Simulation summary

Task: estimate the mBEEF result for MgCuAgZn6 in Cm (+1.5% (010) biaxial strain).
Answer: calculated bandgap energy 0.00 eV

Q: What does r2SCAN+D3(BJ) give for AlGaTe2 in Cm?
A: The calculated bandgap energy is 0.96 eV.

Task: estimate the DFT-LDA result for IrPt5 in C2/m (pressurized to 4 GPa).
Answer: calculated bandgap energy 0.00 eV

Task: estimate the HSE result for Ba3As2P in P-62m.
Answer: calculated bandgap energy 0.98 eV

Task: estimate the HSE result for Pd6HfGe4 in P-6m2 (using the Ni6HfGe4 cell parameters).
Answer: calculated bandgap energy 0.00 eV

Q: What does r²SCAN give for Ti2PdNi3Al2 in P3m1 (uniaxial strain ε = +1% along [1-100])?
A: The calculated bandgap energy is 0.00 eV.

Q: What does HSE give for YbI2 in Pnnm (remark: doubtful: two programs disagree under PBEsol; 4f levels left out)?
A: The calculated bandgap energy is 4.65 eV.

Task: estimate the DD-r2SCANH result for C8H6S2 in P2_1/c (uniaxial strain ε = +0.75% along [001]).
Answer: calculated bandgap energy 4.73 eV